First-principles data

According to ωB97X-D3(BJ), gaseous IrS3⁺ (singlet, rearranged, cation of: iridium trisulfide) (remark: lacks the spin-orbit correction) has a zero-point energy EZP of 0.127 eV. According to ωB97M-V/SMD//B3LYP-D4 with no outer waters, the aqueous conversion of [FeCl(OH)(H2O)4] (octahedral, quintet) to [FeCl(OH)(H2O)2] (tetrahedral, quintet) (H₂O(l) used to balance the equation) (remark: not checked against measurements) has a ΔG°(25 °C) of -9.0 kJ/mol. According to r2SCAN+rVV10//rev-vdW-DF2, Mo(CH2CHCH2)(ads) → Mo(CH2CCH2)(ads) + H(ads) on the Mo(321) surface (remark: this method puts whole depositions too far uphill) has an energy of reaction with all species adsorbed separately of -0.19 eV. At the ωB97M-V/SMD//B3LYP-D4 level, HF2⁻ attack on a SiH(GeH3)2-GeH3 cluster representing SiGe with Si–Ge bond rupture in aqueous medium (explicit solvation by 3 further H2O, 1 mol dm⁻³ etchant, by an associative mechanism) (remark: this method missed its lab check) shows a G(reactant complex) − G(separated reactants) at 25 °C of 28.3 kJ/mol, a first transition-state Gibbs energy referenced to infinitely separated reactants (silicon–fluorine bond formation and 2 hydrogen transfers, 25 °C) of 72.6 kJ/mol, a ΔG of the first intermediate (adduct) vs. separated reactants at 25 °C of 59.4 kJ/mol, a G(INT2) − G(separated reactants) at 25 °C (bond broken, new group on the center) of 81.1 kJ/mol, a Gibbs free energy change from the separate reactants to transition state 3 (forming the Si–F bond and transferring H) at 25 °C of 87.2 kJ/mol and a relative free energy ΔG of the bond-cleaved intermediate Int3 bearing a new group on the centre at 25 °C (separated reactants taken as zero) of 83.2 kJ/mol.